Calculated properties

loss of one H atom from adsorbed SiHN(CH₃)₂ to the Si/Ti-terminated Ti₅Si₃(0001) surface, leaving SiN(CH₃)₂* and H*
functional: rev-vdW-DF2
remark: this method missed its lab check; the program warned about an electronic state; the barrier may be too low, as DFT didn't follow the whole path
activation barrier from the adsorbed reactant: 0.68 eV

amorphous In-Zn-O with In:Zn = 1:5, O atom (neighbours Zn at 1.98 Å (which has 4 O), Zn at 2.02 Å (4 O), In at 2.18 Å (5 O), In at 2.34 Å (5 O); 2.62 Å from the defect) at an O vacancy holding one H (charge +1; as H on metal; the missing O was bonded to 2 In and 1 Zn; nearest metals Zn at 2.0 Å, In at 2.1 Å, In at 2.5 Å, Zn at 2.8 Å and Zn at 3.2 Å)
functional: HSE06 on r²SCAN geometries
remark: such values missed their lab check; a learned potential made the glass; the sign means little, as η is near 1
quadrupole coupling C_Q of ¹⁷O: -2.35 MHz
field-gradient asymmetry η: 0.91

reaction AlCl3* → AlCl2* + Cl* on Al-terminated RuAl(100) precovered with 1.9 chd per nm², 1.61 nm² cell, chd: 1,3-cyclohexadiene
functional: optB88-vdW//rev-vdW-DF2
remark: the same calculation in rev-vdW-DF2 missed its lab check on clean surfaces' barriers; the saddle has no imaginary mode on a rigid slab
activation barrier from the adsorbed reactant: 0.58 eV
energy of the transition state relative to the gas-phase reactant: -2.18 eV

reaction Ni(iPr-amd)2(g) + Al(C2H5)3(g) → NiAl(s) + HiPr-amd(g) + CH3CHCH2(g) + CH3CCH(g) + CH3CN(g) + 3 C2H4(g) + 3 H2(g) + 1/2 N2(g), HiPr-amd: N,N'-diisopropylacetamidine, iPr-amd: N,N'-diisopropylacetamidinate
functional: ωB97M(2) with measured sublimation enthalpies and rev-vdW-DF2's formation energy of the solid
remark: the same calculation in ωB97M-V missed its lab check
reaction enthalpy at 298 K: 4.16 eV

bare monoclinic HfO2(001), Si atom (in H5Si2; bonded to 3 H and Si) of reacted Si2H6 (split into H5Si2 (on Hf and O) and H (on Hf)), coverage 0.95 per nm²
functional: HSE06 ΔSCF on r²SCAN+rVV10 geometries
remark: its lab check passed, but had no case like this; the surface is metastable, as it has a lower form; other products may be lower
core-level Si 2p3/2 binding energy (from the vacuum level of the adsorbate-free surface, calibrated to one measured line): 106.12 eV

amorphous GeSe2, reaction Ge-Se + HF → Ge-F + H-Se of one molecule with one Ge-Se bond, at one 2.4 Å bond picked for a low product, with the attacked Ge bonded to 4 Se, and the leaving Se to 2 Ge at an angle of 79° to the bond
functional: rev-vdW-DF2 on r²SCAN+rVV10 geometries
remark: barely checked against measurements; a learned potential made the glass; probably about 0.2 eV too low, to judge by coupled cluster on molecules; the highest of 2 saddles
transition-state energy (relative to the free gas and the empty glass): 0.74 eV
activation barrier (from the molecule's lowest state beside the bond): 1.08 eV

a-In–Ga–Zn–O with cation ratio In:Ga:Zn = 3:2:1, Zn atom (bonded to 6 O; to 5 O without the defect; 3.01 Å from the defect) at interstitial H (charge -1; as a hydroxyl; nearest metals Zn at 2.4 Å, Zn at 2.6 Å, Ga at 2.7 Å, In at 2.7 Å and In at 3.0 Å)
functional: LAK on r²SCAN geometries
remark: such values missed their lab check; a learned potential made the glass; metals trap two of the electrons, and in HSE06 such forms are almost never as stable as charge +1; includes a lasting rearrangement of the glass
quadrupole coupling C_Q of ⁶⁷Zn: 13.5 MHz

amorphous In-Ga-O with In:Ga = 2:1, O atom (bonded to 1 In and 2 Ga; 2.88 Å from the defect) at an O vacancy (charge +2; the missing O was bonded to 2 In and 1 Ga; nearest metals Ga at 2.0 Å, In at 2.3 Å, In at 2.5 Å, Ga at 2.7 Å and In at 3.0 Å)
functional: LAK on r²SCAN geometries
remark: such values missed their lab check; a learned potential made the glass
quadrupole coupling C_Q of ¹⁷O: 4.27 MHz